Simulation summary

formula  symmetry  case  method  remark  Te 3d core-level shift (CLS) referenced to the ideal bulk crystal [eV]
zinc-blende CdTe  F-43m  In on Cd's site next to Na on Cd's site, charge 0, atom: Te with 1 In at 2.78 Å, 2 Cd at 2.85 Å and 1 Na at 2.98 Å, 2.8 Å from the defect  HSE06 ΔSCF on r²SCAN geometries  such values missed their lab check, which had only other elements  -0.01